formula	space group	case	method	work function [eV]
tetragonal In3Hf2Mg	P4/mmm, no. 123	(110)-oriented surface, 8.8 Å thick	GGA-PBEsol	3.97